First-principles data

crystal  system  theory  remark  CQ(⁶⁹Ga) [MHz]  Voronoi spin population of the atom [electrons]
monoclinic gallium sesquioxide  nearest-neighbor O_i–O_i pair, charge +1, spin 1/2, about C1 symmetry, nucleus: Ga with 4 O at 1.79 to 2.03 Å, 2.41 Å from the atom with the most spin  DD-PBE0 on HSE06 geometries  this charge is never the stable one  72.9  -0.002